Calculated properties

Hf₂YCsO₆ [P4/mmm, No. 123]
functional: PET-OMat-S (machine-learned potential)
shear modulus (VRH average): 83.59 GPa
polycrystalline Young's modulus (Hill): 213.7 GPa
elastic modulus C11: 290.0 GPa
elastic modulus C12: 92.14 GPa
elastic modulus C13: 82.37 GPa
elastic modulus C33: 355.9 GPa

ZnHg₂Te₃ [C2, No. 5]
functional: PET-OMat-S (machine-learned potential)
shear modulus (VRH average): 10.66 GPa
polycrystalline Young's modulus (Hill): 26.32 GPa

InGa2Sb2As [I-4m2]
functional: PET-OMAD-S (machine-learned potential)
shear modulus (VRH average): 22.68 GPa
polycrystalline Young's modulus (Hill): 59.00 GPa
elastic modulus C11: 84.56 GPa
elastic modulus C12: 23.40 GPa
elastic modulus C13: 39.24 GPa
elastic modulus C33: 71.00 GPa

Mg₂SO₄ [P2/c, No. 13]
functional: SevenNet-l3i5 (machine-learned potential)
shear modulus (VRH average): 17.52 GPa
polycrystalline Young's modulus (Hill): 44.68 GPa

ordered TaSi₀.₇₅Ge₀.₂₅ [Pmmm, No. 47]
functional: PET-OMAD-S (machine-learned potential)
shear modulus (VRH average): 68.30 GPa
polycrystalline Young's modulus (Hill): 182.0 GPa

CuNiCo [C2, No. 5]
functional: EAM (force field)
shear modulus (VRH average): 71.24 GPa
polycrystalline Young's modulus (Hill): 186.4 GPa
Poisson's ratio (Voigt–Reuss–Hill average): 0.308
longitudinal sound speed in the polycrystalline material: 5.371 km/s
S-wave velocity of the polycrystalline material: 2.828 km/s
Debye temperature from elastic constants: 420.1 K

ordered CdTe₀.₇₅Se₀.₂₅ [Pm3̄m, No. 221]
functional: SevenNet-0 (machine-learned potential)
shear modulus (VRH average): 16.78 GPa
polycrystalline Young's modulus (Hill): 45.28 GPa
elastic modulus C11: 72.78 GPa
elastic modulus C12: 38.75 GPa
elastic modulus C44: 16.62 GPa
Poisson's ratio (Voigt–Reuss–Hill average): 0.349

ordered RuSn₀.₇₅Si₀.₂₅ [R3, No. 146]
functional: PET-MAD-S 1.6 (machine-learned potential)
shear modulus (VRH average): 65.18 GPa
polycrystalline Young's modulus (Hill): 170.4 GPa
elastic modulus C11: 242.1 GPa
elastic modulus C12: 109.9 GPa
elastic modulus C13: 89.50 GPa
elastic modulus C33: 262.8 GPa

ordered CuAl₀.₅Ga₀.₅O₂ [P3̄m1, No. 164]
functional: SevenNet-0+D3(BJ) (machine-learned potential)
shear modulus (VRH average): 56.97 GPa
polycrystalline Young's modulus (Hill): 154.0 GPa
elastic modulus C11: 249.9 GPa
elastic modulus C12: 88.34 GPa
elastic modulus C13: 108.8 GPa
elastic modulus C33: 540.5 GPa

ordered Hf₀.₅Ti₀.₅WMo [Imm2, No. 44]
functional: PET-MAD-S 1.6 (machine-learned potential)
shear modulus (VRH average): 78.20 GPa
polycrystalline Young's modulus (Hill): 204.3 GPa

Al₂Cu₃Co₃ [Fmmm, No. 69]
functional: EAM (force field)
shear modulus (VRH average): 30.86 GPa
polycrystalline Young's modulus (Hill): 82.55 GPa

ordered Ga₀.₂₅In₀.₇₅As [Pmm2, No. 25]
functional: SevenNet-0 (machine-learned potential)
shear modulus (VRH average): 19.37 GPa
polycrystalline Young's modulus (Hill): 50.77 GPa
Poisson's ratio (Voigt–Reuss–Hill average): 0.310
Vickers hardness (empirical model): 2.925 GPa
longitudinal sound speed in the polycrystalline material: 3.657 km/s
S-wave velocity of the polycrystalline material: 1.917 km/s

ordered CoGa₀.₆Al₀.₄ [R3̄m, No. 166]
functional: MACE-MPA-0 (machine-learned potential)
shear modulus (VRH average): 92.56 GPa
polycrystalline Young's modulus (Hill): 237.9 GPa

ordered InAs₀.₅Sb₀.₅ [P4̄m2, No. 115]
functional: GGA-PBEsol
shear modulus (VRH average): 22.83 GPa
polycrystalline Young's modulus (Hill): 59.19 GPa
elastic modulus C11: 83.65 GPa
elastic modulus C12: 23.62 GPa
elastic modulus C13: 38.22 GPa
elastic modulus C33: 68.92 GPa

Pt3Zn [Pm-3m], on the lattice of Pt3Sn
functional: CHGNet 0.3.0 (machine-learned potential)
shear modulus (VRH average): 5.48 GPa
polycrystalline Young's modulus (Hill): 16.26 GPa
elastic modulus C11: 169.0 GPa
elastic modulus C12: 161.3 GPa
elastic modulus C44: 6.91 GPa
Poisson's ratio (Voigt–Reuss–Hill average): 0.483

In4Se3S [P-6m2]
functional: PET-OMat-S+D3(BJ) (machine-learned potential)
shear modulus (VRH average): 14.37 GPa
polycrystalline Young's modulus (Hill): 36.76 GPa
maximum zone-centre phonon frequency ω_max of the modelled cell: 263.0 cm-1
energy relative to the P3m1 ordering with 17% unlike pairs: -0.177 meV/atom